{"compound": "Ca8HgGe15O40", "space_group": "#8", "method": "HSEsol", "net magnetization [μB/atom]": 0.00}
{"compound": "rubidium cadmium bromide (RbCdBr3)", "space_group": "#62", "method": "DFT (r2SCAN)", "mass per unit volume [g/cm^3]": 4.48, "signed distance to the hull of all other phases (positive above) [meV per atom]": 24, "E_coh [eV atom⁻¹]": 2.60, "lab value": "density = 4.68 g/cm³ (NH4CdCl3 type)"}
{"compound": "tantalum (Ta)", "space_group": "#191", "method": "DFT (r2SCAN)", "shear modulus G [GPa]": 43, "elastic modulus (E) [GPa]": 121, "lab value": "Ta (Im-3m): shear modulus = 68.34 GPa (298 K, average of experimental values), Young's modulus = 190 GPa"}
{"compound": "2H-LiNbS2 (11-20) surface", "space_group": "#194", "system": "against: TiO2", "method": "r2SCAN+rVV10", "semilocal IP [eV]": 4.05, "electron affinity χ from a semilocal functional [eV]": 3.24}
{"compound": "LiTaTeO6", "space_group": "#102", "method": "DFT (r2SCAN)", "optical dielectric constant calculated with r2SCAN": 4.28}
{"compound": "RuSiAsP", "space_group": "#62", "method": "DFT (r2SCAN)", "mass per unit volume [g/cm^3]": 6.00, "signed distance to the hull of all other phases (positive above) [meV per atom]": 50, "E_coh [eV atom⁻¹]": 4.74}
{"compound": "LiPtAsS2 (001) surface", "space_group": "#4", "system": "against: InP", "method": "band alignment in G0W0 (on r2SCAN's bands)", "remark": "about 0.5 eV less on a face of like energy", "G0W0 limiting barrier height from InP [eV]": 0.42}
{"compound": "Ba3SrF8", "space_group": "I4/mmm", "method": "DFT (r2SCAN)", "cell volume per atom [A^3/atom]": 18.9}
{"compound": "Y3Ge2 (01-15) surface", "space_group": "#148", "method": "DFT (PBEsol)", "surface energy per unit area [J m-2]": 1.20}
{"compound": "CsSc3Ru2Sn", "space_group": "#139", "method": "DFT (PBEsol)", "cell volume per atom [A^3/atom]": 24.2}
{"compound": "RaPd5", "space_group": "#191", "method": "DFT (PBEsol)", "net magnetization [μB/atom]": 0.00}
{"compound": "In7Ga8Al16IrO48", "space_group": "#1", "method": "DFT (r2SCAN)", "theoretical band-gap energy [eV]": 1.68}
{"compound": "W5Ni6Pd7", "space_group": "#47", "method": "DFT (r2SCAN)", "K0 [GPa]": 250}
{"compound": "AgAlTe2", "space_group": "I-42d", "system": "(110) surface, slab: large", "method": "the study of adsorption in HSE06+D4 (starting from r2SCAN+rVV10's structures)", "energy of adsorption of CO from the D4-corrected HSE06 hybrid functional [eV]": -0.60}
{"compound": "Ba3Sc2Te2O12", "space_group": "#132", "method": "DFT (r2SCAN)", "cell volume per atom [A^3/atom]": 14.1}
{"compound": "Ti3V2N6 (001) surface", "space_group": "#11", "method": "DFT (r2SCAN)", "surface energy per unit area [J m-2]": 0.04}
{"compound": "antifluorite Rb2O", "space_group": "Fm-3m", "method": "HSE06+D3", "theoretical minimum direct energy gap [eV]": 3.72, "theoretical electronic band gap Eg with SOC included [eV]": 2.92, "mass per unit volume [g/cm^3]": 4.31, "signed distance to the hull of all other phases (positive above) [meV per atom]": -173, "lab value": "density = 4 g/cm³"}
{"compound": "YNi2P2", "space_group": "I4/mmm", "method": "DFT (r2SCAN)", "mass per unit volume [g/cm^3]": 6.40, "signed distance to the hull of all other phases (positive above) [meV per atom]": -9, "E_coh [eV atom⁻¹]": 5.13, "DOS at the Fermi level [per eV per atom]": 0.30}
{"compound": "Zr9In4C6", "space_group": "#166", "method": "DFT (r2SCAN)", "formation energy from the elements [eV atom⁻¹]": -0.86}
{"compound": "LiZnTi4O8 (100) surface", "space_group": "#216", "method": "DFT (r2SCAN)", "surface energy per unit area [J m-2]": 1.00}
{"compound": "Sr5LaAlHf3Ge2O18", "space_group": "#8", "method": "DFT (r2SCAN)", "mass per unit volume [g/cm^3]": 7.09, "signed distance to the hull of all other phases (positive above) [meV per atom]": 20, "E_coh [eV atom⁻¹]": 6.40}
{"compound": "Na2Li2ZnTeO6", "space_group": "#12", "system": "ion: O, by: vacancy, directions: 1", "method": "a learned potential (on structures that it relaxed and DFT didn't)", "activation energy for oxygen migration by the vacancy mechanism along the most favourable path, from a machine-learned interatomic potential [eV]": 2.41}
{"compound": "NaLaTa2O7 (100) surface", "space_group": "#74", "method": "DFT (PBEsol)", "ionisation energy [eV]": 6.02}
{"compound": "GdLu2Al5O12", "space_group": "I41/acd", "method": "r2SCAN+rVV10", "cell volume per atom [A^3/atom]": 10.6}